DFT results

ferroelectric orthorhombic phase of HfO2 with 75% Zr on cation sites, the dopants filling neighbouring cation layers perpendicular to [100] one after another, zero stress, Zr24Hf8O64 supercell, single domain, axis 1 ∥ long axis, axis 3 ∥ P (fluorite reference) / HSE06 (remark: not checked against measurements) / piezoelectric strain constant d33: -1.7 pm/V / piezoelectric strain constant d31: -4.1 pm/V / piezoelectric strain constant d32: -2.2 pm/V / piezoelectric strain constant d15: -3.7 pm/V / piezoelectric strain constant d24: 6.7 pm/V / film piezoelectric modulus d33,f under substrate clamping, along c: -3.44 pm/V
wurtzite-structure AlN containing 4.17 at.% beryllium and 4.17 at.% germanium relative to total cations, zero external stress, random alloy modelled by one Al44Be2Ge2N48 SQS, no domain walls / PBEsol (remark: the same calculation in r2SCAN+rVV10 missed its lab check) / piezoelectric strain constant d33: 5.7 pm/V / piezoelectric strain constant d31: -2.4 pm/V / piezoelectric strain constant d15: -2.9 pm/V / film piezoelectric modulus d33,f under substrate clamping, along c: 4.30 pm/V
wurtzite Al0.75Sc0.25N with La on 12.5% of the cation sites, stress-free, one quasi-random Al30Sc12La6N48 cell, single domain / HSE06 (remark: the same calculation in r2SCAN+rVV10 missed its lab check) / piezoelectric strain constant d33: 18.2 pm/V / piezoelectric strain constant d31: -7.5 pm/V / piezoelectric strain constant d15: -5.4 pm/V / film piezoelectric modulus d33,f under substrate clamping, along c: 10.16 pm/V
polar Pca2₁ phase of ZrO2 with 12.5 cat.% V and N on 6.25% of anion sites, fully relaxed, one Zr28V4O60N4 special quasirandom structure (SQS), single-domain, x_1 along the long axis and x_3 along P, with P referenced to fluorite / PBEsol (remark: not checked against measurements; a more distorted form of the stress-free polar phase is lower) / piezoelectric strain constant d33: -2.2 pm/V / piezoelectric strain constant d31: -6.5 pm/V / piezoelectric strain constant d32: -2.1 pm/V / piezoelectric strain constant d15: -8.0 pm/V / piezoelectric strain constant d24: 12.6 pm/V / film piezoelectric modulus d33,f under substrate clamping, along c: -4.61 pm/V
Gd,Ta-codoped polar orthorhombic HfO2 (Pca2₁) with 12.5% Gd and 12.5% Ta on the cation sites, fully relaxed, one Hf24Gd4Ta4O64 special quasirandom structure (SQS), single-domain, x_1 along the long axis and x_3 along P, with P referenced to fluorite / HSE06 (remark: not checked against measurements) / piezoelectric strain constant d33: -2.4 pm/V / piezoelectric strain constant d31: -7.5 pm/V / piezoelectric strain constant d32: -1.3 pm/V / piezoelectric strain constant d15: -5.5 pm/V / piezoelectric strain constant d24: 6.8 pm/V / film piezoelectric modulus d33,f under substrate clamping, along c: -4.43 pm/V
wurtzite AlN with Ca on 8.33% of the cation sites and Ta on 4.17% of the cation sites, stress-free, one quasi-random Al42Ca4Ta2N48 cell, single domain / HSE06 (remark: the same calculation in r2SCAN+rVV10 missed its lab check) / piezoelectric strain constant d33: 8.2 pm/V / piezoelectric strain constant d31: -3.2 pm/V / piezoelectric strain constant d15: -3.1 pm/V / film piezoelectric modulus d33,f under substrate clamping, along c: 5.67 pm/V
wurtzite-structure Al0.75Sc0.25N containing 2.08 at.% calcium and 2.08 at.% zirconium relative to total cations, zero external stress, random alloy modelled by one Al34Sc12ZrCaN48 SQS, no domain walls / HSE06 (remark: the same calculation in r2SCAN+rVV10 missed its lab check) / piezoelectric strain constant d33: 15.6 pm/V / piezoelectric strain constant d31: -5.8 pm/V / piezoelectric strain constant d15: -2.8 pm/V / film piezoelectric modulus d33,f under substrate clamping, along c: 9.35 pm/V
Sn-substituted Pca2₁ ZrO2, 12.5% of cation sites, fully relaxed, one Zr28Sn4O64 special quasirandom structure (SQS), single-domain, x_1 along the long axis and x_3 along P, with P referenced to fluorite / r2SCAN (remark: not checked against measurements) / piezoelectric strain constant d33: -4.7 pm/V / piezoelectric strain constant d31: -15.5 pm/V / piezoelectric strain constant d32: -2.2 pm/V / piezoelectric strain constant d15: -8.2 pm/V / piezoelectric strain constant d24: 6.1 pm/V / film piezoelectric modulus d33,f under substrate clamping, along c: -7.09 pm/V
wurtzite AlN with Be on 4.17% of the cation sites and Hf on 4.17% of the cation sites, stress-free, one quasi-random Al44Be2Hf2N48 cell, single domain / PBEsol (remark: the same calculation in r2SCAN+rVV10 missed its lab check) / piezoelectric strain constant d33: 7.3 pm/V / piezoelectric strain constant d31: -2.9 pm/V / piezoelectric strain constant d15: -3.0 pm/V / film piezoelectric modulus d33,f under substrate clamping, along c: 5.28 pm/V
wurtzite-structure Al0.75Sc0.25N containing 4.17 at.% calcium and 4.17 at.% hafnium relative to total cations, zero external stress, random alloy modelled by one Al32Sc12Hf2Ca2N48 SQS, no domain walls / r2SCAN+rVV10 (remark: this method missed its lab check) / piezoelectric strain constant d33: 17.7 pm/V / piezoelectric strain constant d31: -6.7 pm/V / piezoelectric strain constant d15: -3.1 pm/V / film piezoelectric modulus d33,f under substrate clamping, along c: 10.10 pm/V
Pca21-phase ZrO2 doped with 3.12% Al and 3.12% Y (cation-site basis) and containing 1.56% compensating O vacancies (O-site basis), fully relaxed, one Zr30AlYO63 special quasirandom structure (SQS), single-domain, x_1 along the long axis and x_3 along P, with P referenced to fluorite / PBEsol (remark: not checked against measurements) / piezoelectric strain constant d33: -2.6 pm/V / piezoelectric strain constant d31: -2.9 pm/V / piezoelectric strain constant d32: -2.8 pm/V / piezoelectric strain constant d15: -2.9 pm/V / piezoelectric strain constant d24: 11.6 pm/V / film piezoelectric modulus d33,f under substrate clamping, along c: -4.32 pm/V
polar orthorhombic (Pca21) ZrO2 with Ce on 12.5% of the cation sites, stress-free, one quasi-random Zr28Ce4O64 cell, single domain, axis 1 the long one and 3 along the polarization as counted from fluorite / r2SCAN (remark: not checked against measurements) / piezoelectric strain constant d33: -2.3 pm/V / piezoelectric strain constant d31: -3.5 pm/V / piezoelectric strain constant d32: -2.7 pm/V / piezoelectric strain constant d15: -3.1 pm/V / piezoelectric strain constant d24: 9.2 pm/V / film piezoelectric modulus d33,f under substrate clamping, along c: -4.30 pm/V